Sc6IrO12 in R-3, no. 148; HISS; net magnetic moment 0.16 μB/atom
NbVO4 in Cmcm; PBEsol+SOC; net magnetic moment 0.33 μB/atom